Computed values

compound; space group; case; theory; result; experiment
Zr3Pd4Bi4; I-42m; at 600 K; r²SCAN; "lattice thermal conductivity (a) 3.1 W/(m K); lattice thermal conductivity (b) 3.1 W/(m K); lattice thermal conductivity (c) 3.0 W/(m K)"; -
IrBiAc2O8; P-1; at T = 300 K; r²SCAN; "lattice thermal conductivity (a) 3.8 W/(m K); lattice thermal conductivity (b) 6.4 W/(m K); lattice thermal conductivity (c) 8.5 W/(m K)"; -
type-I clathrate Si; Pm-3n; at T = 300 K; r²SCAN; "lattice thermal conductivity 63 W/(m K); isotopically pure lattice thermal conductivity 64 W/(m K); lattice thermal conductivity in 100 nm grains 11 W/(m K); lattice thermal diffusivity 43 mm²/s; isochoric heat capacity 1.45 MJ/(m³ K); heat capacity weighted anharmonic linewidth percent of frequency 0.23"; Si (cubic, Fd-3m): thermal conductivity = 149 W/(m K) (single crystal)
Cu2MgSn3S8; R-3m; at 300 K; r²SCAN; "lattice thermal conductivity (a) 2.0 W/(m K); lattice thermal conductivity (b) 2.0 W/(m K); lattice thermal conductivity (c) 1.7 W/(m K)"; -
Eu4OCl6; P6_3mc; at T = 300 K; r2SCAN+rVV10; "lattice thermal conductivity (a) 0.89 W/(m K); lattice thermal conductivity (b) 0.89 W/(m K); lattice thermal conductivity (c) 0.91 W/(m K)"; -
ordered Zr0.5Ti0.5O2; P2/c; at T = 600 K; r²SCAN; "lattice thermal conductivity 3.7 W/(m K); isotopically pure lattice thermal conductivity 3.7 W/(m K); lattice thermal conductivity in 100 nm grains 3.3 W/(m K); lattice thermal diffusivity 1.0 mm²/s; isochoric heat capacity 3.58 MJ/(m³ K); heat capacity weighted anharmonic linewidth percent of frequency 5.2"; -
Cr3FeZn2O8; R-3m; at T = 300 K; r2SCAN+U; "lattice thermal conductivity 34 W/(m K); isotopically pure lattice thermal conductivity 34 W/(m K); lattice thermal conductivity in 100 nm grains 13 W/(m K); lattice thermal diffusivity 11 mm²/s; isochoric heat capacity 2.94 MJ/(m³ K); heat capacity weighted anharmonic linewidth percent of frequency 0.78"; -
LaKP2S6; P2_1/c; at T = 600 K; r²SCAN; "lattice thermal conductivity (a) 0.36 W/(m K); lattice thermal conductivity (b) 0.75 W/(m K); lattice thermal conductivity (c) 0.89 W/(m K)"; -
ZnV2O4; I41/a; at 600 K; r2SCAN+U; "lattice thermal conductivity 12 W/(m K); isotopically pure lattice thermal conductivity 12 W/(m K); lattice thermal conductivity in 100 nm grains 6.9 W/(m K); lattice thermal diffusivity 3.2 mm²/s; isochoric heat capacity 3.61 MJ/(m³ K); heat capacity weighted anharmonic linewidth percent of frequency 2.1"; -
Y2CF2; P-3m1; at T = 300 K; r²SCAN; "lattice thermal conductivity (a) 8.7 W/(m K); lattice thermal conductivity (b) 8.7 W/(m K); lattice thermal conductivity (c) 5.4 W/(m K)"; -
LaAlB2O6; R-3; at T = 600 K; r²SCAN; "lattice thermal conductivity (a) 3.6 W/(m K); lattice thermal conductivity (b) 3.6 W/(m K); lattice thermal conductivity (c) 2.1 W/(m K)"; -
MoSeS; P-3m1; at 600 K; r2SCAN+rVV10; "lattice thermal conductivity 22 W/(m K); isotopically pure lattice thermal conductivity 23 W/(m K); lattice thermal conductivity in 100 nm grains 13 W/(m K); lattice thermal diffusivity 11 mm²/s; isochoric heat capacity 2.05 MJ/(m³ K); heat capacity weighted anharmonic linewidth percent of frequency 0.58"; -
α-GaAgO2; -; at T = 300 K; r²SCAN; "lattice thermal conductivity 23 W/(m K); isotopically pure lattice thermal conductivity 24 W/(m K); lattice thermal conductivity in 100 nm grains 15 W/(m K); lattice thermal diffusivity 8.4 mm²/s; isochoric heat capacity 2.75 MJ/(m³ K); heat capacity weighted anharmonic linewidth percent of frequency 1.5"; -
AlInMnSe4; I-4; at T = 300 K; r2SCAN+rVV10; "lattice thermal conductivity (a) 4.4 W/(m K); lattice thermal conductivity (b) 4.4 W/(m K); lattice thermal conductivity (c) 6.5 W/(m K)"; -
ZnMg2TeO6; R3; at T = 600 K; r²SCAN; "lattice thermal conductivity 3.4 W/(m K); isotopically pure lattice thermal conductivity 3.4 W/(m K); lattice thermal conductivity in 100 nm grains 2.6 W/(m K); lattice thermal diffusivity 0.96 mm²/s; isochoric heat capacity 3.56 MJ/(m³ K); heat capacity weighted anharmonic linewidth percent of frequency 3.5"; -
ZnO; P6_3mc; at T = 300 K; r²SCAN; "lattice thermal conductivity (a) 34 W/(m K); lattice thermal conductivity (b) 34 W/(m K); lattice thermal conductivity (c) 28 W/(m K)"; ZnO (wurtzite, P63mc): thermal conductivity = 60 W/(m K) (in the basal plane), thermal conductivity = 69 W/(m K) (along c)